First-principles data

With DFT-r2SCAN, we obtain for ScTi2B4C (10-12) [P6_3/mmc] a work function of 3.97 eV. Calculations on Ca3LaO4 [R-3m] with DFT-r2SCAN yield a formation energy of -3.13 eV/atom. With AMSET without the carriers' screening of phonons (r2SCAN's bands fitted to HSE06's, with spin-orbit coupling), we obtain for CuAu3Ga2Al2Te8 [P-4] (temperature: 600, bands: hse06, carriers: holes, doping: 19) a mobility of holes at 600 K by AMSET of 61 cm²/(V s), a mobility of holes at 600 K by AMSET along the second-best axis of 57 cm²/(V s), a share of polar phonons in the pure crystal's scattering of holes at 600 K of 96 %, a rate at which polar phonons scatter holes in the pure crystal at 600 K of 57.1 per ps, a mobility with 10¹⁹ holes per cm³ at 600 K by AMSET of 49 cm²/(V s) and a conductivity with 10¹⁹ holes per cm³ at 600 K by AMSET of 79 S/cm. With r2SCAN+D4, we obtain for SbTe2 [P-3m1] a density of 6.49 g/cm³, an energy above competing phases of 68 meV/atom and a states at Fermi level of 0.68 per eV per atom.